Calculated properties

Calculations on MnRuZn<sub>4</sub> (P4/mmm, #123) with GGA-PBEsol yield a total magnetic moment per atom of 0.4 μB/atom.
Calculations on BeCdSSe (P3m1, #156) with optB86b-vdW yield a ΔH<sub>f</sub> of -0.7 eV per atom.
Calculations on BrN<sub>3</sub>Na<sub>2</sub> (P4/mbm, #127) with PET-OMat-S (machine-learned potential) yield a cell volume per atom of 18 Å^3/atom.
With r²SCAN+D4, we obtain for K3Ag3P2 (R-3m) a ΔH<sub>f</sub> of -0.4 eV per atom.
With SevenNet-l3i5+D3(BJ) (machine-learned potential), we obtain for CdGa2SiO6 (P-3m1) a cell volume per atom of 12 Å^3/atom.
Calculations on CLaMo<sub>2</sub>Si<sub>2</sub> (P4/mmm, #123) with rVV10 yield a density of electronic states g(E) within roughly 0.2 eV on either side of the Fermi level of 0.523 states/eV per atom.
Calculations on Al<sub>2</sub>CaF<sub>2</sub>O<sub>8</sub>Si<sub>2</sub>Sr (C2, #5) with GGA-PBEsol (remark: doubtful) yield a harmonic mean of the directional hole effective masses of 3.061 mₑ.
With vdW-DF2, we obtain for ZrIr2In (P4/mmm) (remark: doubtful) a mean Fermi velocity ⟨v<sub>F</sub>⟩ of 5.244 10⁵ m/s.